DFT results

We ran HSE06 with spin–orbit coupling on electrons in C6H10CdCl4N2 (P2_1/c) and found that its Seebeck coefficient at 300 K (doping 1e+18 per cm³) is -506 μV/K, its Seebeck coefficient at 300 K (doping 1e+19 per cm³) is -310 μV/K, its Seebeck coefficient at 300 K (doping 1e+20 per cm³) is -134 μV/K and its Seebeck coefficient at 300 K (doping 1e+21 per cm³) is -3 μV/K.
We ran HSE06 with spin–orbit coupling on holes in BiAuNa2 (Cmcm) and found that its Seebeck coefficient at 600 K (doping 1e+18 per cm³) is 173 μV/K, its Seebeck coefficient at 600 K (doping 1e+19 per cm³) is 354 μV/K, its Seebeck coefficient at 600 K (doping 1e+20 per cm³) is 194 μV/K and its Seebeck coefficient at 600 K (doping 1e+21 per cm³) is 88 μV/K.
We ran r²SCAN and r²SCAN+rVV10 on AlAgP2S6 (C2) (remark: signs depend on the cell's orientation) and found that its Pockels coefficient (r63) is 0.03 pm/V and its Pockels coefficient (r41) is 0.02 pm/V.
We ran r²SCAN on ZrCu2SeS2 (C2/m) and found that its electronic permittivity is 9.44, its ionic permittivity is 5.19, its refractive index is 3.07, its birefringence is 0.512, its reflectance below the gap is 0.259 and its electronic polarisability is 21.3 Å³ per formula unit.